DFT results

- Al(C$_{2}$H$_{5}$)F* on Al-terminated Al$_{3}$Ta(110): rev-vdW-DF2 minimum bond length from adsorbed-species aluminum to surface tantalum 2.69 Å, nearest-neighbor distance from adsorbate Al to surface Al 2.79 Å, minimum bond length from adsorbed-species fluorine to surface aluminum 1.89 Å, d(Al–C) in the adsorbate 1.97 Å, max. C-H bond length (adsorbate) 1.11 Å, adsorbate C–C bond length 1.53 Å